Computed values

crystal  symmetry  case  method  remark  result
ordered PtSe0.25S1.75  -  Br at the S position (BrS) (site 1 of 3) in a sheet, 1 in 21  DFT-PBE  doubtful  work function 4.90 eV
trigonal TiTa2(0001) slab  P-3m1, #164  8.5 Å film  vdW-DF2  -  density of states within about 0.2 eV of the Fermi level 1.598 states/eV per atom
Ge3C  -  film with its surfaces parallel to the (11-20) planes, about 7 Å thick, with Sn for the outermost Ge  DFT-PBE  doubtful: the gap is so narrow that the bands may be crossed or inverted  computed band gap 0.05 eV
monoclinic Ta3ReS4Te4  Pm, #6  -  PBE+D3(BJ)  -  density 8.771 g/cm³; mean distance to the nearest neighbour 2.534 Å; lattice constant a 5.879 Å; lattice constant b 3.409 Å; lattice constant c 12.95 Å; β of the conventional cell 93.46 °